Computed values

compound & symmetry & system & method & remark & result \\
\hline
OH-terminated α-cristobalite SiO$_{2}$(101) bearing 4.9 single Si–OH groups per square nanometer & - & Cl atom (in Cl2H3HfN2; bonded to Hf; one of 2 alike) of the adsorbed product of the step O-HfCl3* + N2H4 → O-HfCl2(NHNH2)* + HCl (earlier: HfCl4 binds at O-H and loses Cl as HCl), coverage 0.61 × 10¹⁴ cm⁻² & r2SCAN+rVV10 & the product may have lower forms & bond length Cl-Hf 2.35 Å; height above the adsorbate-free surface's top heavy atom 2.8 Å \\
the reaction TaCp(CO)* → Ta(Cp)* + CO* on Al-terminated Al3Ta(110) & - & - & rev-vdW-DF2 & this method missed its lab check; a much lower path may exist; an earlier saddle may be higher & activation barrier from the adsorbed reactant 1.67 eV \\
TiSi & Pnma & free-standing 0.56 nm diameter [010] nanowire, 6 atoms per repeat, as Ti3Si3, 300 K, current along the wire & PBEsol on rescaled r2SCAN geometries & not checked against measurements & ballistic conductance 2.22 G₀; ballistic conductance per cross-sectional area 0.713 ×10¹⁵ S/m²; ratio to the bulk's ballistic conductance per area 2.71; ratio to the bulk's conductivity (at the same constant relaxation time) 1.97; share of the ballistic conductance in the majority spin channel 35 % \\
dissociation step Mo(NH)(PF$_{3}$)$_{3}$(ad) → Mo(PF$_{3}$)$_{3}$(ad) + NH(ad) on β-Mo$_{2}$N(001) with mixed Mo/N termination & - & - & r2SCAN+rVV10//rev-vdW-DF2 & this method puts whole depositions too far uphill & reaction energy (each species adsorbed separately) 0.13 eV \\
post-reactive complex in the gas-phase reaction of GaF$_{3}$ with HI to give GaF$_{2}$I and HF & - & spin multiplicity 1 & PW6B95-D3(BJ)//ωB97X-D3(BJ) & not checked against measurements & enthalpy at 298 K relative to the separated reactants -96.0 kJ/mol \\
bulk CuCl2 & C2/m & etch reaction CuCl2(s) + 2 NH3(g) → CuCl2(NH3)2(g) & rev-vdW-DF2//r2SCAN+rVV10 & only r2SCAN+rVV10 has a lab check's verdict & overall reaction energy per atom removed -0.42 eV \\
isolated neutral Sb–Ba atom pair & - & spin treatment: unrestricted, state: lowest found & scalar-relativistic r2SCAN & - & net number of unpaired spins (0.35 Å apart) 1; net number of unpaired spins (0.4 Å apart) 1; net number of unpaired spins (0.45 Å apart) 1; net number of unpaired spins (0.5 Å apart) 1; net number of unpaired spins (0.6 Å apart) 3; net number of unpaired spins (0.7 Å apart) 1 \\
GaCl$_{3}$ adsorbate on a bare germanium (100) substrate, p(2×2) buckled-dimer surface & - & coverage 0.78 × 10¹⁴ cm⁻², molecular state & HSE06-D3//r2SCAN+rVV10 & the same calculation in r2SCAN+rVV10 missed its lab check; counts from the monomer, though the vapour can be largely dimers & adsorption energy (negative if bound) -2.34 eV \\